Computed values

When an F atom (bonded to Ge) of intact adsorbed GeF4 on α-cristobalite SiO$_2$(101) with 4.9 Q³ silanols/nm² (0.61 nm⁻² coverage) is calculated with r2SCAN ΔSCF on r2SCAN+rVV10 geometries (remark: not checked against measurements; at best metastable, as a reacted form is lower), the core-level F 1s binding-energy shift (relative to F bonded to Ge in gaseous GeF4) is -2.26 eV, the initial-state part of the F 1s shift (relative to F bonded to Ge in gaseous GeF4) is -1.62 eV and the final-state (screening) part of the F 1s shift (relative to F bonded to Ge in gaseous GeF4) is -0.64 eV.
We ran HSE06 ΔSCF on r2SCAN geometries on a substitutional F impurity at the O site next to a substitutional F impurity at the O site (F$_{O}$–F$_{O}$) in alpha-Al$_2$O$_3$ in R$\bar{3}$c, rhombohedral (charge -2, atom: F with 3 Al at 1.77 to 2.31 Å, 1 F at 2.13 Å and 3 O at 2.18 to 2.27 Å, part of the defect) (remark: such values missed their lab check, which had only other elements) and found that its core-level F 1s binding-energy shift (relative to F on O's site at charge +1) is -4.56 eV.
We ran RPBE ΔSCF on r2SCAN+rVV10 geometries on an F atom (in F3S; bonded to S; one of 3 alike) of reacted SF6 (split into F3S (on Ru) and 3 × F (on Ru)) on pristine Ru(0001) (0.99 nm⁻² coverage) (remark: not checked against measurements; other products may be lower) and found that its core-level F 1s binding-energy shift (relative to F bonded to S in gaseous SF6, after adding the adsorbate-free surface's work function) is -3.74 eV.
We ran r2SCAN ΔSCF on r2SCAN+rVV10 geometries on an F atom (bonded to Ga and Zn of the surface) of reacted F2 (split into F (on Ga and Zn) and F (on Zn)) on bare a-InGaZnO$_4$ (0.86 nm⁻² coverage) (remark: not checked against measurements; one small patch, and a learned potential made the glass; other products may be lower) and found that its core-level F 1s binding-energy shift (relative to F bonded to F in gaseous F2) is -6.24 eV, its initial-state part of the F 1s shift (relative to F bonded to F in gaseous F2) is -3.36 eV and its final-state (screening) part of the F 1s shift (relative to F bonded to F in gaseous F2) is -2.88 eV.